First-principles data

Si(100)-(2×1), with one H on each dimer atom, reaction B2H6 → B2H5* + H* (opening one of the surface's Si-Si bonds), 1.18 nm² cell by r2SCAN+rVV10 => B-Si distance at the transition state (a bond that the reaction forms) 2.52 Å, H-Si distance at the transition state (a bond that the reaction forms) 1.87 Å, B-H distance at the transition state (a bond that the reaction breaks, shorter of two) 1.60 Å, B-H distance at the transition state (a bond that the reaction breaks, longer of two) 2.22 Å, Si-Si distance at the transition state (a bond that the reaction breaks) 2.82 Å, lower bound on the transition state's imaginary frequency 1045 cm-1